Simulation summary

formula; system; functional; remark; ¹¹⁵In isotropic hyperfine coupling constant [MHz]; principal hyperfine parameter Aii of ¹¹⁵In (smallest in magnitude) [MHz]; ¹¹⁵In HFCC (intermediate-magnitude principal component) [MHz]; largest-magnitude eigenvalue of the In-115 hyperfine matrix [MHz]
amorphous InGaZnO4; "In atom (neighbours O at 2.13, 2.24, 2.27, 2.28 and 2.43 Å; nearest metal Ga at 2.98 Å; 2.12 Å from the defect) with the most spin in its sphere at an O vacancy (charge +1; the missing O was bonded to 1 In, 1 Ga and 1 Zn; nearest metals Ga at 1.8 Å, In at 2.1 Å, Zn at 2.7 Å, Zn at 3.0 Å and Ga at 3.4 Å)"; HSE06 on r2SCAN geometries; "not checked against measurements; a learned potential made the glass; this method's Ga and In couplings were 30 to 70% too small in two measured radicals; the isotropic part lacks core polarization; this form is never the stable one in HSE06"; 2767; 2694; 2699; 2908